| compound | system | functional | remark | lowest-formation-energy charge state at the VBM of monoclinic HfO₂ [e] | stable charge state for a Fermi level at the conduction band bottom of monoclinic HfO₂ [e] |
|---|---|---|---|---|---|
| interstitial H near the monoclinic HfO₂(001)/amorphous SiO₂ interface | depth of 1.5 Å in amorphous SiO₂ from interface 1, 1 O neighbor(s) in charge state +1, 1 Si neighbor(s) in charge state -1 | HSE | one site in one model; shallow levels aren't counted | 1 | -1 |